DFT results

Compound; Space group; Theory; HSE06 bulk modulus [GPa]; Shear modulus calculated with the HSE06 hybrid functional [GPa]; Young's modulus calculated with HSE06 [GPa]
TaHfN3; R3c, No. 161; HSE06; 254; 101; 267
VAl3O6; C2, No. 5; HSE06; 250; 144; 361
CaAlSiN3; Cc; HSE06; 183; 102; 258
Hf3CO4; R-3m, No. 166; HSE06; 255; 126; 326